DFT results

With MN12-SX, we obtain for Ni_{Pd}^{0} in tetragonal Ni2PdS4 (I41/amd, tetragonal) (28 atoms/cell) an electronic density of states near the Fermi level (within about 0.4 eV) of 0.319 states/eV per atom.
With vdW-DF3-opt2, we obtain for rhombohedral ordered Ge3.5Si2.5C (R3m, rhombohedral) an electronic density of states near the Fermi level (within about 0.4 eV) of 0.097 states/eV per atom.
With GGA-PBEsol, we obtain for a neutral W vacancy (site 1 of 3) in W7Mo5 (Cmmm) (24-atom cell) an electronic density of states near the Fermi level (within about 0.4 eV) of 0.599 states/eV per atom.
With GGA-PBEsol, we obtain for Li_{Cd} in cubic CdSe (Fm-3m, cubic) (25% Li substitution) an electronic density of states near the Fermi level (within about 0.4 eV) of 0.566 states/eV per atom.
With GGA-PBEsol, we obtain for S_{Sn}^{0} (next to 2 Se and 4 Te) in monoclinic SSeSn2Te2 (C2/m, monoclinic) (36 atoms/cell) an electronic density of states near the Fermi level (within about 0.4 eV) of 0.320 states/eV per atom.
With GGA-PBEsol, we obtain for La_{Sr}^{0} in orthorhombic LaO6SrTi2 (Pmn21, orthorhombic) (40 atoms/cell) an electronic density of states near the Fermi level (within about 0.4 eV) of 0.325 states/eV per atom.
Calculations on hexagonal GeHfTi (P-62m, hexagonal) with GGA-PBEsol yield an electronic density of states near the Fermi level (within about 0.4 eV) of 0.622 states/eV per atom.
With r²SCAN, we obtain for hexagonal LaNi3Si2 (P63/mmc, hexagonal) an electronic density of states near the Fermi level (within about 0.4 eV) of 0.602 states/eV per atom.
Calculations on triclinic Al2MoTi2 (P-1, triclinic) with WC yield an electronic density of states near the Fermi level (within about 0.4 eV) of 0.736 states/eV per atom.
With HSE, we obtain for monoclinic CuIn (C2/m, monoclinic) an electronic density of states near the Fermi level (within about 0.4 eV) of 0.201 states/eV per atom.
With GGA-PBEsol, we obtain for Zn substituting for In in Ba2InGa3Ge4 (P-4m2) (1 in 4) an electronic density of states near the Fermi level (within about 0.4 eV) of 0.335 states/eV per atom.
Calculations on Va_{V}^{0} (site 1 of 2) in trigonal C3HfTaV (P3m1, trigonal) (48 atoms/cell) with TM yield an electronic density of states near the Fermi level (within about 0.4 eV) of 0.324 states/eV per atom.
With r²SCAN, we obtain for a vanadium-for-Al substitution (site 2 of 2) in D022 Al3Ti (1-in-27 replacement) an electronic density of states near the Fermi level (within about 0.4 eV) of 0.479 states/eV per atom.
Calculations on rhombohedral Al3CuNiPt3 (R3, rhombohedral) with HISS yield an electronic density of states near the Fermi level (within about 0.4 eV) of 0.326 states/eV per atom.
With DFT-LDA, we obtain for Mg_{In} (site 4 of 4) in trigonal As3Ga2In4N3 (P3m1, trigonal) (1-in-16 replacement) an electronic density of states near the Fermi level (within about 0.4 eV) of 0.148 states/eV per atom.
With r²SCAN+rVV10, we obtain for a neutral Pt vacancy in MoPtNi2 (I4/mmm) (32-atom cell) an electronic density of states near the Fermi level (within about 0.4 eV) of 0.837 states/eV per atom.
With r²SCAN, we obtain for trigonal As2AuLaZn (P3m1, trigonal) an electronic density of states near the Fermi level (within about 0.4 eV) of 0.082 states/eV per atom.
With GGA-PBEsol, we obtain for rhombohedral C5Hf2NbTi2 (R-3m, rhombohedral) an electronic density of states near the Fermi level (within about 0.4 eV) of 0.227 states/eV per atom.
Calculations on Va_{Pd}^{0} (site 3 of 3) in monoclinic AuPd5 (C2/m, monoclinic) (36 atoms/cell) with SG4 yield an electronic density of states near the Fermi level (within about 0.4 eV) of 1.584 states/eV per atom.
With vdW-DF-cx, we obtain for Sn_{Pt} in L11 CuPt (R-3m, rhombohedral) (25% Sn substitution) an electronic density of states near the Fermi level (within about 0.4 eV) of 0.329 states/eV per atom.
With r²SCAN+SOC, we obtain for Ca_{Rh}^{0} in tetragonal Ca2N2Rh (I4/mmm, tetragonal) (25 atoms/cell) an electronic density of states near the Fermi level (within about 0.4 eV) of 0.574 states/eV per atom.
With r²SCAN+SOC, we obtain for Li substituting for Zr in ZrS (P4/nmm) (25% Li) an electronic density of states near the Fermi level (within about 0.4 eV) of 0.437 states/eV per atom.
Calculations on Ca_{Y} (14-fold site) in hexagonal Ir3Y5 (P63/mcm, hexagonal) (1-in-20 replacement) with MVS yield an electronic density of states near the Fermi level (within about 0.4 eV) of 0.657 states/eV per atom.
With GGA-PBEsol, we obtain for Sn_{Nb} in hexagonal Nb3S4 (P63/m, hexagonal) (1-in-12 replacement) an electronic density of states near the Fermi level (within about 0.4 eV) of 0.396 states/eV per atom.